First-principles data

Task: estimate the HSE06 result for Ta3MoAu2 (Amm2) (remark: doubtful: the cell and its end members may not have kept one structure).
Answer: energy of mixing from Ta2Au and Mo2Au in the Fmmm structure -45.81 meV/atom